Simulation summary

compound  space group  case  method  remark  result
rhombohedral Cd2I3Cl  R-3m  isolated sheet, 3L  PBE+D3(BJ)  -  electron affinity χ 4.3 eV
Ta2AsPO10  C2  -  GGA-PBE  doubtful: it includes the strain energy of another functional's geometry  ΔE_mix vs. C2/c TaPO5 and C2/c TaAsO5 4.946 meV/atom
orthorhombic NbTaSc2O8  Immm  -  GGA-PBEsol  -  bulk modulus K 201 GPa
monoclinic NbScLaNaO6  C2/m  point defect Ba_La, on 1 of 4 sublattice sites  PET-OMat-S (machine-learned potential)  -  substitution energy 3.4 eV